According to r2SCAN+rVV10, the reaction O-H* + O-TiBr3* → (O)2TiBr2* + HBr (later ligand exchange; following O-H* + TiBr4 → O-TiBr3* + HBr; the grafted Ti is bonded to one O and one OH of the surface) on amorphous SiO2 with 4.1 OH groups per square nanometer (1.45 nm² cell) (remark: one patch of a glass that a learned potential made) has a ZPE correction to E_a of -0.06 eV and a zero-point vibrational contribution to the energy of reaction to the separated products of -0.14 eV. According to r2SCAN+rVV10, the etch step Cl(g) → Cl (on its neighbour Si), with none of the surface's bonds parted (the first reaction of Cl• near the C-Si back bond of (*Si)2(*SiCl)CCl; C in place of the reacting Si atom) on Si(100)-(2×1) slab fully Cl-capped at the dimers, one Cl per dimer atom (1.18 nm² cell) (remark: a structure isn't fully relaxed; its electronic state is in doubt; the etchant has already bound at the start; the saddle may be that of another motion) has a ZPE correction to the activation energy (from the start of the reaction path) of -0.03 eV. At the r2SCAN+rVV10 level, the reaction O-AlMe2* + H2O → O-AlMe(OH)* + CH4 (co-reactant's ligand exchange; following O-H* + AlMe3 → O-AlMe2* + CH4; the grafted Al is bonded to two O and one OH of the surface) on hydroxylated monoclinic HfO2(001), with 7.6 bridging OH per nm² (1.06 nm² cell) shows a ΔE_ZPE for the forward barrier from the adsorbed state of -0.14 eV, a ZPE contribution to the barrier height measured from the separated reactants of 0.00 eV, a ΔZPE_ads (pre-reaction state) of 0.14 eV and a zero-point energy correction to the reaction energy (separated reactants to separated products) of 0.05 eV. According to r2SCAN+rVV10, the reaction O-SiH2(NHtBu)* + H2O → O-SiH2(OH)* + tBuNH2 (co-reactant's ligand exchange; following O-H* + SiH2(NHtBu)2 → O-SiH2(NHtBu)* + tBuNH2; the grafted Si is bonded to one O of the surface) on hydroxylated α-Al2O3(0001), with 15.3 bridging OH per nm² (1.37 nm² cell) has a ΔE_ZPE for the forward barrier from the adsorbed state of 0.02 eV, a ZPE contribution to the barrier height measured from the separated reactants of 0.10 eV, a ΔZPE_ads (pre-reaction state) of 0.09 eV and a zero-point energy correction to the reaction energy (separated reactants to separated products) of 0.12 eV.